Calculated properties

r²SCAN+rVV10 run on clean (0001) facet of Ru, reaction Ru(chd)(CO)3 → Ru(chd)(CO)2* + CO* (Ru(chd)(CO)3 = tricarbonyl(1,3-cyclohexadiene)ruthenium) at a full inhibitor layer of butanal (bound by butanal → C4H7O* + ½ H2; 3.8 per nm²), less one molecule per cell,, 1.57 nm² surface unit cell (remark: the inhibitors move aside, over an unknown barrier) finished: reacting Ru-C distance at the transition state (shorter of two) = 1.89 Å, reacting Ru-C distance at the transition state (longer of two) = 3.00 Å
r²SCAN+rVV10 run on clean (111) facet of Cu, reaction Ru(tmm)(CO)3 → Ru(tmm)(CO)2* + CO* (Ru(tmm)(CO)3 = tricarbonyl(trimethylenemethane)ruthenium) at a full inhibitor layer of methanesulfonic acid (bound by MeSO3H → CH3SO3* + ½ H2; 5.4 per nm²), 1.48 nm² surface unit cell (remark: a surface atom is drawn up, over an unknown barrier; an unconfirmed saddle; the inhibitors move aside, over an unknown barrier; the reference layer relaxed to a lower form) finished: reacting Ru-C distance at the transition state = 3.22 Å, reacting C-Cu distance at the transition state = 1.77 Å